Simulation summary

Compound	Space group	System	Functional	Remark	Result
Sc adatom on free-standing monolayer h-BN	-	-	r²SCAN+rVV10 with spin–orbit coupling	the electrons may not be bound; such values missed their lab check	(0/−) defect level above the top of the valence band 4.91 eV; vacuum-aligned ε(0/-1) -1.13 eV
amorphous In-Zn oxide (In:Zn = 1:3)	-	In atom (bonded to 5 O; to 6 O without the defect; 2.42 Å from the defect) at an O vacancy holding one H (charge +1; as H on metal; the missing O was bonded to 1 In and 3 Zn; nearest metals Zn at 2.0 Å, Zn at 2.0 Å, In at 2.4 Å, Zn at 2.4 Å and Zn at 3.2 Å)	LAK on r²SCAN geometries	such values missed their lab check, which had only other elements; a learned potential made the glass	¹¹⁵In quadrupole coupling C_Q (eQV_zz/h) 306 MHz
diamond cubic Si	Fd3̄m	Br_Si center, defects of charge +1 at 1 × 10²⁰ cm⁻³, no scattering by free electrons or holes	r²SCAN + T-matrix and Boltzmann transport	this method missed its lab check on dopants that give free carriers; rough, as its electronic state depends on the k-points	mean defect-induced phonon scattering rate at 1 THz 0.58 ns⁻¹; mean defect-induced phonon scattering rate at 1.5 THz 5.6 ns⁻¹; mean defect-induced phonon scattering rate at 2 THz 360 ns⁻¹; mean defect-induced phonon scattering rate at 3 THz 70 ns⁻¹; mean defect-induced phonon scattering rate at 4 THz 160 ns⁻¹; mean defect-induced phonon scattering rate at 6 THz 110 ns⁻¹
wurtzite-type GaN with yttrium substituted on 8.33% of the cation sites	-	(0001)-oriented film at +2% biaxial strain, single Ga₄₄Y₄N₄₈ special quasirandom structure	LDA	not checked against measurements	static dielectric constant in the c-plane, strain-clamped 10.93; ε33^S (static) 12.34
polar orthorhombic Hf₀.₅Zr₀.₅O₂ with Ge substituting for 6.25% of the cations	-	(111)-oriented film at 0% biaxial strain, single Hf₁₅Zr₁₅Ge₂O₆₄ special quasirandom structure	LDA	not checked against measurements	average clamped static dielectric constant 23.4; out-of-plane static dielectric constant at fixed strain 24.1; tr(ε∞)/3 5.29; long-axis (a) static dielectric constant, strain-clamped 19.6; κ along b (static, fixed strain) 25.6; εcc(0) at fixed strain, c being the polar axis 25.1
clean GaP(110)	-	reaction AsH3(g) → AsH2* + H* (dissociative adsorption; AsH2 goes to the Ga atom and H to the P atom) at two bonded surface atoms (bare Ga and bare P), 1.25 nm² cell	r²SCAN+rVV10	charges from the smooth valence density	q_Bader(reacting P) at the TS -0.74 e; q_Bader(reacting Ga) at the TS 0.81 e; q_Bader(reacting As) at the TS 0.32 e; q_Bader(reacting H) at the TS 0.04 e
Au-Al compound AuAl₂	Fm3̄m	cubic fluorite phase, [111] tensile loading, zero lateral and shear stresses	r2SCAN	-	true stress at 15% tensile strain 15.7 GPa; true stress at 17.5% tensile strain 16.9 GPa; true stress at 20% tensile strain 17.6 GPa; true stress at 22.5% tensile strain 17.8 GPa; true stress at 25% tensile strain 17.5 GPa; true stress at 27.5% tensile strain 16.4 GPa
gaseous AsH(iPr)⁺	-	singlet, rearranged, cation of: hydrido(isopropyl)arsenic	ωB97X-D3(BJ)	-	distance between the closest pair of arsenic and hydrogen atoms 1.517 Å; distance between the closest pair of arsenic and carbon atoms 1.934 Å
hydroxylated monoclinic ZrO₂ (1̄11) surface with a bridging OH density of 4.5 nm⁻²	-	reaction O-[C5H13O2Si]* + Hf(NMe2)4 → O-Hf(NMe2)3* + [C5H13O2Si]NMe2* (Hf(NMe2)4 = tetrakis(dimethylamido)hafnium) at a full inhibitor layer of trimethoxy(propyl)silane (bound by Si(nPr)(OMe)3 + H* → SiC5H13O2* + CH4O; 2.3 per nm²), less one molecule per cell,, 1.33 nm² of surface per supercell	r²SCAN+rVV10	not checked against measurements	E(adsorbed products) − E(separated reactants) -0.20 eV
one Sc atom on a perfect, vacancy-free 1H-WS₂ ML sheet (freestanding)	-	-	HSE06+rVV10 on r²SCAN+rVV10 geometries	the same calculation in r2SCAN+rVV10 missed its lab check	binding energy at the most stable site, relative to the free atom (positive = bound) 1.43 eV; energy at the top of the pass-through barrier, relative to the atom far from the sheet 2.03 eV
bixbyite In₂O₃	Ia3̄	Ti_In center, charge +1, on the In site with 6 O at 2.13 to 2.23 Å, atom: In with 6 O at 2.16 to 2.28 Å, 3.4 Å from the defect	r2SCAN	-	ground-state Bader charge of In 1.94 e; Bader charge difference Δq of In (defective minus pristine crystal) 0.00 e
vitreous GeS₂	-	reaction Ge-S + H2O → Ge-OH + H-S of one molecule with one Ge-S bond, attack at the Ge of one GeS4 unit, 2.23 Å bond taken as typical, leaving S shared by 2 Ge with a bridging angle of 109°	transition-state theory on r²SCAN+rVV10	not checked against measurements; a learned potential made the glass; other bonds change too; may be several orders of magnitude too high; rough, as the saddle's unstable mode wasn't resolved; no tunnelling or back reaction	decadic logarithm of the rate in s⁻¹, normalised per bond, with the dissolved molecules in equilibrium with 1 bar of gas at 25 °C -8.3
Si-decorated (112̄2)[11̄00] symmetric tilt grain boundary in hcp Ru	-	dopant on Ru site, 4.23 dopant atoms/nm²	r²SCAN + Landauer transport	this method missed its lab check on pure metals' clean boundaries; may not be converged	solute-induced increase in specific grain boundary resistance 0.34 fΩ m²; RA 0.732 fΩ m²; average probability of electron reflection 55.1 %; Landauer conductance divided by cross-sectional area 0.7534 ×10¹⁵ S/m²
C-type dysprosium sesquioxide	-	C dopant on a Dy site, Wyckoff position 24d, 6 O neighbors, mean distance 2.28 Å, chemical potentials referenced to the elemental phases (Δμ$_i$ = 0)	r²SCAN with HSE06 band edges	the guest's 4f shell is frozen; not checked against measurements	formation energy (EF = Eg/2) 8.77 eV; thermodynamically stable charge state at EF = E_VBM + Eg/2 1 e
Mg_Ga–Hf_Ga defect pair at the (101̄0) 180° domain wall in wurtzite GaN	-	IDB*, zigzag orientation, q = 0, defect components at r1 = (0.333, 0.667, 0) and r2 = (-0.333, 0.333, -0.5) (non-polar parent cell), wall cross-section 99 Å² per defect	r²SCAN+rVV10	not checked against measurements; a deeper place may be missing	defect binding energy at the domain wall, where positive values favour binding 0.106 eV
elementary step CH₃C* + * → CH₂C* + H* on Rh(211)	-	-	harmonic transition-state theory on optB88-vdW//rev-vdW-DF2	the same calculation in rev-vdW-DF2 missed its lab check on barriers	log10 k_fwd (s⁻¹) at 200 °C 5.6; log10 k_fwd (s⁻¹) at 300 °C 6.8; log10 k_fwd (s⁻¹) at 400 °C 7.7; log10(k_rev/s⁻¹) at 300 °C, per site at unit coverages 6.2
threefold-coordinated Ga atom with one dangling bond and three N neighbours, near the interface between SiO₂ and the polar faces of Al₀.₂₅Ga₀.₇₅N	-	0.6 Å into the Al0.25Ga0.75N from interface 1, the metal face, (0001), of Al0.25Ga0.75N against SiO2, total charge 0, reaction: Ga• + H2O → Ga-OH + H	RPBE	one path at one site in one model; the released atom ends up bonded, not free; may include a change elsewhere in the stack; the reactants have a lower arrangement; the products have a lower arrangement; not checked against measurements	reaction energy 1.43 eV
gaseous ZrCl3(OAc)	-	name: (acetato)trichlorozirconium	ωB97X-D3(BJ)	-	θ_min(Cl–Zr–O) 89 degrees; largest chlorine–zirconium–oxygen bond angle 148 degrees; angle subtended at Zr by two O atoms 60 degrees
non-crystalline In–Ga–Zn oxide with [In]:[Ga]:[Zn] = 1:1:4	-	O atom (bonded to 2 In and 1 Ga; 3.12 Å from the defect) at interstitial H (charge -1; as H on metal; nearest metals Ga at 1.6 Å, In at 2.2 Å, Zn at 2.5 Å, In at 3.4 Å and Ga at 3.5 Å)	LAK on r²SCAN geometries	such values missed their lab check; a learned potential made the glass; usually not the lowest form at this charge; includes a lasting rearrangement of the glass	NQCC C_Q for ¹⁷O 3.98 MHz
w-AlN	-	V_N center, N↑ − N↓ equivalent to 0 μB at q = +1 and 1 μB at q = 0	HISS	-	mass-weighted lattice relaxation ΔQ between the +1 and 0 charge states 1.78 amu^½ Å; maximum displacement of any atom between the q = +1 and q = 0 geometries 0.14 Å
alpha-Al₂O₃	-	Si_Al-V_Al, charge -1, spin 1/2, about C1 symmetry, nucleus: Si with 6 O at 1.75 to 1.88 Å, part of the defect, 5.48 Å from the atom with the most spin	HSE06	the isotropic part lacks core polarization	isotropic ²⁹Si hyperfine parameter A_iso 0.20 MHz; A_dip(²⁹Si) (A∥ = A_iso + 2A_dip) -0.10 MHz
SiCl4 adsorbed on β-Si3N4(0001) with 6.0 OH and 6.0 NH per nm²	-	coverage 0.67 per nm², intact	ωB97M-V//r²SCAN+rVV10	not checked against measurements; the surface is metastable, as it has a lower form	adsorption energy (negative if bound) -0.45 eV
Si₃Ge in the P-4m2 structure with 4.17% Te occupancy of the Si sublattice (1.5×10²¹ cm⁻³)	-	ordered alloy, periodic array of neutral dopants, site beside 2 Si and 2 Ge, at the undoped r2SCAN lattice, site symmetry mm2, no spin-orbit coupling	HSE06 on r²SCAN geometries	not checked against measurements	computed undoped band-gap energy Eg0 0.905 eV
rock-salt MgO supercell with 4 of its 16 Mg atoms replaced by Be	-	one quasi-random cell, (111) film clamped to the lattice of VN, space group P1, pseudocubic axes a ≤ b ≤ c, single domain at 0 K and fixed strain	LDA	the same calculation in r2SCAN+rVV10 missed its lab check; for one orientation of the dopants; r2SCAN+rVV10 misses the rise in permittivity seen in real (Be,Mg)O films	min. principal dielectric constant (static) 8.67; second-largest principal static dielectric constant 10.1; maximum static dielectric eigenvalue ε_max 10.8
tin atom replacing molybdenum in a free-standing 2H-MoS₂ monolayer	-	-	r²SCAN+rVV10	-	equilibrium charge state at midgap 0.00 e
Ta(CH₃O)₃N* decomposition to Ta(CH₃O)₂N* and CH₃O* over the N-terminated (101̄1) facet of epsilon-TaN	-	-	RPBE//rev-vdW-DF2	-	activation barrier relative to the adsorbed reactant 0.53 eV
bare tungsten(110)	-	reaction HfCp(NMe2)3 → C11H22HfN3* + H* (by C-H scission; HfCp(NMe2)3 = (cyclopentadienyl)tris(dimethylamido)hafnium) at a full inhibitor layer of pyrrole (bound by pyrrole → C4H4N* + ½ H2; 4.7 per nm²), 1.48 nm² of surface per supercell	rev-vdW-DF2//r²SCAN+rVV10	not checked against measurements; a product has no bond to the surface, and might desorb	E(adsorbed products) − E(separated reactants) 0.00 eV
TiN(001)/a-SiO₂/TiN(001) stack with 1.7 × 10¹⁴ cm⁻² of additional O	-	-	PBEsol	one small model of the interface	Bader electrons gained by the electrode per unit interface area -2.10 per nm²
(101̄4) NiCl₂	-	top Ni atom (originally bonded to 5 Cl) carrying 2 OCH3 (the surface has 2 Cl fewer), periodic surface cell, 1.44 nm² in area	r²SCAN+rVV10	-	Bader net atomic charge (NAC) of Ni 1.18 e; Σq_Bader over the ligands -1.20 e; displacement of the Ni atom away from the surface -0.14 Å; smallest bond length linking the nickel atom to the surface 2.30 Å; number of bonds still linking the Ni atom to the surface 3
monolayer In₂S₃ in the α-In₂Se₃ structure	-	at -2% biaxial strain, in a form with sixfold metals and the middle anion centred (AbCaB), on the polar form's lattice	PBEsol	not checked against measurements	total energy minus that of the polar structure -60.66 meV per 5-atom cell
m-HfO₂ (space group P21/c) with substitutional Y at 6.25% and Si at 3.12% of cation sites plus charge-compensating vacancies at 1.56% of O sites	-	fully relaxed Hf₂₉Y₂SiO₆₃ supercell, one special quasi-random structure	HSE06 on r²SCAN+rVV10 geometries	not checked against measurements	HOMO energy relative to the polar Pca2_1 phase, anion-aligned 0.06 eV; ΔE_CBM vs polar Pca21 phase (anion alignment) 0.04 eV
Ge-I	-	Hf_Ge center, experimental lattice constants, q = 0	r2SCAN	-	Ge Bader charge averaged over 4 atoms located 2.6 Å from the center of the defect -0.41 e; Ge Bader charge averaged over 6 atoms located 4.0 Å from the center of the defect 0.00 e; Ge Bader charge averaged over 5 atoms located 4.1 Å from the center of the defect 0.00 e; Ge Bader charge averaged over 2 atoms located 4.7 Å from the center of the defect 0.00 e